amorphous SiO2 with 4.1 OH per nm², tricarbonyl(trimethylenemethane)ruthenium adsorbed on a full inhibitor layer of butylphosphonic acid (bound by BuPO3H2 + OH* → PC4H10O3* + H2O; 3.4 per nm²), 1.45 nm² cell, gas at 10 Pa
functional: transition-state theory on ωB97M-V//r²SCAN+rVV10
remark: not checked against measurements; one patch of a glass that a learned potential made; the slab has a lower form; with estimated vibrations
log10(equilibrium coverage) of the molecularly adsorbed species at 250 °C, as a fraction of sites and with reactions neglected: -7.5

Ru(0001) (clean surface), RuO4 adsorbed on a full inhibitor layer of butanal (bound by butanal → C4H7O* + ½ H2; 3.8 per nm²), less one molecule per cell,, 1.57 nm² slab cell, gas phase at 10 Pa
functional: transition-state theory on rev-vdW-DF2//r²SCAN+rVV10
remark: not checked against measurements; its electronic state is in doubt; with estimated vibrations
log10(equilibrium coverage) of the molecularly adsorbed species at 250 °C, as a fraction of sites and with reactions neglected: 0.0

amorphous Si$_{3}$N$_{4}$ with surface densities of 4.3 NH$_{2}$ and 4.3 NH per nm², tricarbonyl(2,3-dimethylbutadiene)ruthenium adsorbed on a full inhibitor layer of acetylacetone (enol) (bound by Hacac + NH2* → C5H7O2* + NH3; 3.4 per nm²), 1.16 nm² slab cell, gas phase at 10 Pa
functional: transition-state theory on r²SCAN+rVV10
remark: not checked against measurements; one patch of a glass that a learned potential made; the slab has a lower form; with estimated vibrations
log10(equilibrium coverage) of the molecularly adsorbed species at 250 °C, as a fraction of sites and with reactions neglected: -9.7

amorphous Al2O3 with 7.2 OH per nm², carrying the product of O-H* + RuO4 → O-RuO3(OH)*, H2 adsorbed, 1.11 nm² cell, gas at 10 Pa
functional: transition-state theory on r²SCAN+rVV10
remark: not checked against measurements; one patch of a glass that a learned potential made; the slab has a lower form
log10(equilibrium coverage) of the molecularly adsorbed species at 250 °C, as a fraction of sites and with reactions neglected: -7.7

amorphous HfO2 with 6.7 OH per nm², carrying the product of O-H* + Ru(EtCp)2 → O-Ru(EtCp)* + EtCpH, H2 adsorbed, 1.19 nm² cell, gas at 10 Pa
functional: transition-state theory on optB88-vdW//r²SCAN+rVV10
remark: not checked against measurements; one patch of a glass that a learned potential made; the adsorbed molecule has a nearly broken bond; the reference surface relaxed to a lower form
log10(equilibrium coverage) of the molecularly adsorbed species at 250 °C, as a fraction of sites and with reactions neglected: -9.7

W(110) (clean surface), tetrakis(dimethylamido)hafnium adsorbed on a full inhibitor layer of benzotriazole (bound by benzotriazole → C6H5N3*; 2.0 per nm²), 1.48 nm² slab cell, gas phase at 10 Pa
functional: transition-state theory on optB88-vdW//r²SCAN+rVV10
remark: not checked against measurements; with estimated vibrations
log10(equilibrium coverage) of the molecularly adsorbed species at 250 °C, as a fraction of sites and with reactions neglected: -4.0

bare Mo(110), MoOCl4 adsorbed on a full inhibitor layer of 3-hexyne (bound by hexyne → C6H9* + ½ H2; 3.3 per nm²), 1.54 nm² cell, gas at 10 Pa
functional: transition-state theory on rev-vdW-DF2//r²SCAN+rVV10
remark: not checked against measurements; the adsorbed precursor is ionized, so this holds only at about one per cell; with estimated vibrations
log10(equilibrium coverage) of the molecularly adsorbed species at 400 °C, as a fraction of sites and with reactions neglected: -1.8

Cu(111) (clean surface), tetrakis(tert-butoxo)hafnium adsorbed on a full inhibitor layer of aniline (bound by aniline → C6H6N* + ½ H2; 5.4 per nm²), 1.48 nm² slab cell, gas phase at 10 Pa
functional: transition-state theory on rev-vdW-DF2//r²SCAN+rVV10
remark: not checked against measurements; with estimated vibrations
log10(equilibrium coverage) of the molecularly adsorbed species at 250 °C, as a fraction of sites and with reactions neglected: -11.7